formula & symmetry & system & theory & remark & result \\
\hline
VMo$_{3}$S$_{6}$Se$_{2}$ & P3m1 & neutral oxygen interstitial, cell size N$_{atoms}$ = 36 & PBEsol+DMFT & - & largest lasting moment of a d shell in the paramagnet 0.542 μB; largest instantaneous moment of a d shell 1.838 μB \\
CoFe$_{2}$Mn$_{2}$ (10$\bar{1}$1) & R$\bar{3}$m & 4.2 Å thick film & PBEsol+DMFT & - & largest lasting moment of a d shell in the paramagnet 2.728 μB; largest instantaneous moment of a d shell 3.151 μB \\
Ni$_{2}$PdPt$_{2}$Fe$_{5}$ & P4mm & molybdenum replacing iron (next to 4 Fe and 8 Ni), dopant: Mo, 20% & PBEsol+DMFT & - & largest lasting moment of a d shell in the paramagnet 2.665 μB; largest instantaneous moment of a d shell 2.854 μB \\
Mn3Pt12Sn & P4/mmm & neutral Pt vacancy (site 1 of 5), 32-atom cell & PBEsol+DMFT & - & largest lasting moment of a d shell in the paramagnet 3.932 μB; largest instantaneous moment of a d shell 4.047 μB \\
RhMnZr$_{2}$ (110) & P4/mmm & 4.5 Å thick film & PBEsol+DMFT & - & largest lasting moment of a d shell in the paramagnet 0.533 μB; largest instantaneous moment of a d shell 2.072 μB; mass enhancement of the quasiparticles 1.224 \\
PbCoGdSi$_{2}$ & Fmm2 & - & PBEsol+DMFT & - & largest lasting moment of a d shell in the paramagnet 0.053 μB; largest instantaneous moment of a d shell 1.319 μB; mass enhancement of the quasiparticles 1.089 \\
Ga$_{5}$CrTi$_{6}$ (001) & Immm & 12.0 Å thick film & PBEsol+DMFT & - & largest lasting moment of a d shell in the paramagnet 0.496 μB; largest instantaneous moment of a d shell 2.040 μB; mass enhancement of the quasiparticles 1.288 \\
NiFe$_{7}$ & P4/mmm & cobalt replacing nickel, site fraction 1/4 & PBEsol+DMFT & - & largest lasting moment of a d shell in the paramagnet 0.917 μB; largest instantaneous moment of a d shell 2.020 μB \\
SnCo$_{2}$Sc & Fm$\bar{3}$m & tantalum replacing scandium, site fraction 1/8 & PBEsol+DMFT & - & largest lasting moment of a d shell in the paramagnet 0.502 μB; largest instantaneous moment of a d shell 1.428 μB \\
orthorhombic LaTiO3 & Pnma & - & PBEsol+DMFT & - & largest lasting moment of a d shell in the paramagnet 0.418 μB; largest instantaneous moment of a d shell 1.348 μB; mass enhancement of the quasiparticles 1.791 \\
V$_{2}$WNbS$_{8}$ & P3m1 & neutral vacancy on the sulfur sublattice (site 6 of 8), cell size N$_{atoms}$ = 36 & PBEsol+DMFT & - & largest lasting moment of a d shell in the paramagnet 0.655 μB; largest instantaneous moment of a d shell 1.886 μB \\
FeMn$_{5}$ & - & thin (010)-oriented layer, roughly 11 angstroms thick & PBEsol+DMFT & - & largest lasting moment of a d shell in the paramagnet 2.645 μB; largest instantaneous moment of a d shell 3.097 μB \\
RuY$_{3}$O$_{7}$ & C222$_{1}$ & - & PBEsol+DMFT & not the ground state & largest lasting moment of a d shell in the paramagnet 2.410 μB; largest instantaneous moment of a d shell 2.716 μB \\
Al$_{4}$NbZr & F$\bar{4}$3m & - & PBEsol+DMFT & - & largest lasting moment of a d shell in the paramagnet 0.086 μB; largest instantaneous moment of a d shell 1.745 μB \\
CrZr$_{7}$N$_{8}$ & R$\bar{3}$m & neutral chromium-on-zirconium antisite (site 1 of 4), cell size N$_{atoms}$ = 48 & PBEsol+DMFT & - & largest lasting moment of a d shell in the paramagnet 2.518 μB; largest instantaneous moment of a d shell 2.814 μB \\
AlFeMn$_{7}$Ta$_{3}$ & P3m1 & neutral vacancy on the tantalum sublattice (next to 3 Al, 3 Fe, 9 Mn and 1 Ta), cell size N$_{atoms}$ = 36 & PBEsol+DMFT & - & largest lasting moment of a d shell in the paramagnet 0.909 μB; largest instantaneous moment of a d shell 2.250 μB \\
NiWO4 & P2/c & Gd substituting for W, 1 in 4 & PBEsol+DMFT & not the ground state & largest lasting moment of a d shell in the paramagnet 1.770 μB; largest instantaneous moment of a d shell 1.841 μB \\
Co$_{2}$IrCr & Cmcm & - & PBEsol+DMFT & - & largest lasting moment of a d shell in the paramagnet 0.274 μB; largest instantaneous moment of a d shell 2.038 μB; mass enhancement of the quasiparticles 1.462 \\
BiIn$_{2}$Ti$_{5}$ (100) & I4/mmm & 4.2 Å thick film & PBEsol+DMFT & - & largest lasting moment of a d shell in the paramagnet 0.462 μB; largest instantaneous moment of a d shell 1.748 μB; mass enhancement of the quasiparticles 1.452 \\
A15 AuV$_{3}$ & - & - & PBEsol+DMFT & - & largest lasting moment of a d shell in the paramagnet 0.529 μB; largest instantaneous moment of a d shell 1.993 μB \\
HfTiMn4 & F-43m & Zr substituting for Ti, 1 in 4 & PBEsol+DMFT & - & largest lasting moment of a d shell in the paramagnet 0.916 μB; largest instantaneous moment of a d shell 2.240 μB \\
Co$_{5}$Zr & F$\bar{4}$3m & gold replacing cobalt (16-fold site), site fraction 1/20 & PBEsol+DMFT & - & largest lasting moment of a d shell in the paramagnet 1.579 μB; largest instantaneous moment of a d shell 1.854 μB \\
IrCrVSi (110) & F$\bar{4}$3m & 8.2 Å thick film & PBEsol+DMFT & - & largest lasting moment of a d shell in the paramagnet 2.705 μB; largest instantaneous moment of a d shell 3.191 μB \\
Ca2CoCuN2 & Pmmm & neutral N vacancy (next to 2 Co), 24-atom cell & PBEsol+DMFT & - & largest lasting moment of a d shell in the paramagnet 1.684 μB; largest instantaneous moment of a d shell 1.895 μB \\
CrMoBa$_{2}$O$_{6}$ & Fm$\bar{3}$m & niobium replacing molybdenum, site fraction 1/4 & PBEsol+DMFT & - & largest lasting moment of a d shell in the paramagnet 2.819 μB; largest instantaneous moment of a d shell 2.990 μB \\
Nb2Fe3Co & R-3m & Mn substituting for Co, 1 in 4 & PBEsol+DMFT & - & largest lasting moment of a d shell in the paramagnet 1.170 μB; largest instantaneous moment of a d shell 2.384 μB \\
D019 GaFe$_{3}$ & - & platinum replacing iron, dopant: Pt, 16.7% & PBEsol+DMFT & - & largest lasting moment of a d shell in the paramagnet 1.995 μB; largest instantaneous moment of a d shell 2.455 μB \\
B11 AgTi & - & manganese replacing titanium, site fraction 1/16 & PBEsol+DMFT & - & largest lasting moment of a d shell in the paramagnet 3.299 μB; largest instantaneous moment of a d shell 3.517 μB \\
Nb$_{4}$O$_{5}$ & P4$_{2}$/nmc & hafnium replacing niobium, site fraction 1/16 & PBEsol+DMFT & - & largest lasting moment of a d shell in the paramagnet 0.511 μB; largest instantaneous moment of a d shell 1.617 μB \\
FeAl$_{9}$Ag$_{2}$Ti$_{4}$ & Cmmm & middle pair & PBEsol+DMFT & - & largest lasting moment of a d shell in the paramagnet 1.942 μB; largest instantaneous moment of a d shell 2.354 μB \\
Ti2V2AlN3 & P63/mmc & O substituting for N (next to 6 Ti), 16.7% O & PBEsol+DMFT & - & largest lasting moment of a d shell in the paramagnet 0.414 μB; largest instantaneous moment of a d shell 1.895 μB \\
GaCo$_{2}$Fe & Fm$\bar{3}$m & mercury replacing gallium, site fraction 1/8 & PBEsol+DMFT & - & largest lasting moment of a d shell in the paramagnet 2.588 μB; largest instantaneous moment of a d shell 2.788 μB \\